{"compound": "SrCd2Au2Al2", "space_group": "R-3m", "method": "HISS", "minimum optical phonon frequency ω_min at the Γ point (imaginary modes negative) [cm^-1]": 47.23}
{"compound": "AlGa3P2As2", "space_group": "Cm", "system": "at 1 GPa", "method": "HSE06@PBE", "calculated minimum vertical band gap [eV]": 2.149}
{"compound": "Na2AuCoO4", "space_group": "Pm", "system": "at 4 GPa", "method": "PET-OMat-S+D3(BJ) (machine-learned potential)", "V/N [Å³/atom]": 13}
{"compound": "lanthanum ferrite", "space_group": "Imma", "system": "+1.6% biaxial strain parallel to (001)", "method": "DFT (PBEsol)", "remark": "doubtful", "energy relative to the unstrained structure [meV/atom]": 4.753, "mean in-plane normal stress in the tension-positive convention [GPa]": 4.254}
{"compound": "Ru9Ni", "space_group": "P-6m2", "system": "-3.6% biaxial strain in the (0001) plane", "method": "vdW-DF3-opt1", "remark": "doubtful: the k-mesh, or the interpolation on it, may be too coarse", "N(E) within ~0.2 eV of EF [states/eV per atom]": 0.880}
{"compound": "As2STe2", "space_group": "P2/m", "method": "r2SCAN+D4", "electron band mass [m_e]": 0.11}
{"compound": "Fe2IrZn", "space_group": "Cmmm", "system": "parallel (FM) spin order", "method": "HSE06 hybrid DFT", "calculated VBM–CBM gap [eV]": 0.0}
{"compound": "KTlIn2ICl3", "space_group": "Pm", "method": "DFT-LDA", "remark": "doubtful", "reciprocal of the direction-averaged inverse hole effective mass [m_e]": 0.844}
{"compound": "Hf2GaN", "space_group": "P6_3/mmc", "method": "PET-OMat-S (machine-learned potential)", "shear modulus (VRH average) [GPa]": 94.43, "Hill-averaged Young's modulus [GPa]": 235.4, "elastic stiffness coefficient c11 [GPa]": 272.4, "elastic stiffness coefficient c12 [GPa]": 85.03, "elastic stiffness coefficient c13 [GPa]": 107.5, "elastic stiffness coefficient c33 [GPa]": 248.1}
{"compound": "magnesium oxide", "space_group": "Pm-3m", "system": "pressure: 16 GPa", "method": "r2SCAN meta-GGA", "reciprocal of the direction-averaged inverse hole effective mass [m_e]": 1.056}
{"compound": "stannite copper zinc silicon sulfide", "system": "(110) in-plane biaxial strain of +1.6%, no out-of-plane cell relaxation", "experiment": "unstrained Cu2ZnSiS4 (wurtz-stannite, Pmn21): smallest direct gap = 3.32 eV (300 K)", "method": "HSE06 hybrid DFT", "calculated minimum vertical band gap [eV]": 2.409, "median optical transition energy E_med [eV]": 7.268, "energy relative to the unstrained structure [meV/atom]": 5.574, "mean in-plane normal stress in the tension-positive convention [GPa]": 3.593}
{"compound": "TiPtS3Se", "space_group": "Pm", "method": "r2SCAN+rVV10", "reciprocal of the direction-averaged inverse hole effective mass [m_e]": 0.830, "shear modulus (VRH average) [GPa]": 25.14, "Hill-averaged Young's modulus [GPa]": 62.68, "Hill-averaged Poisson ratio": 0.247}
{"compound": "Zr2Nb2C3", "space_group": "C2/m", "method": "r2SCAN+rVV10", "E_f [eV atom⁻¹]": -0.9}
{"compound": "GaAl2B5N8", "space_group": "P3m1", "method": "rVV10", "E_f [eV atom⁻¹]": -0.4}
{"compound": "Cu2CdHfSe2Te2", "space_group": "Fmm2", "method": "r2SCAN meta-GGA", "remark": "doubtful", "reciprocal of the direction-averaged inverse hole effective mass [m_e]": 0.621}
{"compound": "SrCaMg2Ag4", "space_group": "Pmm2", "system": "-1.2% biaxial strain parallel to (010)", "method": "r2SCAN meta-GGA", "N(E) within ~0.2 eV of EF [states/eV per atom]": 0.447, "energy relative to the unstrained structure [meV/atom]": 1.385, "mean in-plane normal stress in the tension-positive convention [GPa]": -0.750}
{"compound": "Nd3FeSn", "space_group": "Pm-3m", "method": "PET-OMat-S (machine-learned potential)", "E_f [eV atom⁻¹]": -0.2}
{"compound": "calcium metavanadate", "space_group": "C2/m", "system": "uniaxial strain ∥ [010]: -1.5%, transverse dimensions constant", "method": "r2SCAN meta-GGA", "remark": "doubtful", "electron band mass [m_e]": 6.09}
{"compound": "SnMoS2Se2", "space_group": "Pm", "system": "pressure: 4 GPa", "method": "r2SCAN+rVV10", "calculated VBM–CBM gap [eV]": 0.0}
{"compound": "Ca2ScAgS4", "space_group": "P2/m", "system": "+2.4% axial strain in the [100] direction", "method": "DFT (PBEsol)", "remark": "doubtful: the gap is so narrow that the bands may be inverted", "reciprocal of the direction-averaged inverse hole effective mass [m_e]": 0.531}
{"compound": "LiAgSr2Te2F2", "space_group": "P-4m2", "method": "DFT (PBEsol)", "electron band mass [m_e]": 0.23}
{"compound": "Zr5Zn2Al", "space_group": "I4/mmm", "method": "RPA@r2SCAN", "E_f [eV atom⁻¹]": -0.3}
{"compound": "CaSn2Te3", "space_group": "P-3m1", "system": "+2% biaxial strain parallel to (0001)", "method": "PET-OMat-S (machine-learned potential)", "V/N [Å³/atom]": 34}
{"compound": "Mo3VS8", "space_group": "Cmcm", "method": "HSE12s", "N(E) within ~0.4 eV of EF [states/eV per atom]": 0.248}
{"compound": "MgVN2", "space_group": "P6_3/mmc", "method": "MS2", "E_f [eV atom⁻¹]": -1.1}
{"compound": "ordered Ga0.5Al0.5N", "space_group": "C2/m", "method": "DFT (PBEsol)", "static k value": 30}
{"compound": "Mn5Ni", "space_group": "P4/mmm", "method": "r2SCAN meta-GGA", "remark": "doubtful: it includes the strain energy of another functional's geometry", "E_f [eV atom⁻¹]": 0.2}
{"compound": "RuAsSe", "space_group": "P2_1", "method": "TM", "remark": "doubtful: it includes the strain energy of another functional's geometry", "E_f [eV atom⁻¹]": -0.5}
{"compound": "Rb2Ge2PAs", "space_group": "P3m1", "method": "PET-MAD-S 1.6 (machine-learned potential)", "shear modulus (VRH average) [GPa]": 24.89, "Hill-averaged Young's modulus [GPa]": 60.57, "elastic stiffness coefficient c11 [GPa]": 66.78, "elastic stiffness coefficient c12 [GPa]": 18.67, "elastic stiffness coefficient c13 [GPa]": 20.61, "elastic stiffness coefficient c33 [GPa]": 67.40}
{"compound": "UPdCu4", "space_group": "F-43m", "method": "r2SCAN meta-GGA", "V/N [Å³/atom]": 14}
{"compound": "Mn2CoGe", "space_group": "F-43m", "system": "pressure: 16 GPa", "method": "r2SCAN meta-GGA", "remark": "doubtful", "V/N [Å³/atom]": 11}
{"compound": "NaAg3HfTe4", "space_group": "P-43m", "method": "PET-MAD-S 1.6 (machine-learned potential)", "K0 [GPa]": 29}